Al2AsIn2P3 (Cm, #8), neutral aluminum vacancy (VAl) (next to 1 As and 3 P), 32-atom host supercell, chemical potentials taken from the elemental phases; DFT (r2SCAN); formation enthalpy 3.8 eV
MgCN2, (11-20) film, about 8 Å thick, with Zn for the outermost Mg; DFT-LDA; ionisation energy 6.0 eV
Al2AsP(100) (Pca2_1, #29), 6.8 Å thick; hybrid DFT (HSE06); theoretical electronic band gap 2.4 eV
AlAsIn2N2 (P3m1, #156), neutral nitrogen vacancy (VN) (next to 4 In), 24-atom simulation cell; OFR2; DOS near E_F (about ±0.4 eV) 0.166 states/eV per atom
Ba2CuPt (R3m, #160); PET-MAD-S 1.6 (machine-learned potential); formation energy from the elements -0.5 eV per atom
Co3VZr2(10-10) (P6_3/mmc, #194), 8.7 Å thick; HSEsol; theoretical electronic band gap 0.0 eV
CoNiSnZr(110) (F-43m, #216), 11.0 Å thick; hybrid DFT (HSE06) (remark: doubtful: it includes the strain energy of another functional's geometry); surface energy γ 1.5 J/m^2
As2S2Se, P substituting for As (site 2 of 2) in a sheet, 1 in 8; DFT (PBEsol) (remark: doubtful); ionisation energy 5.5 eV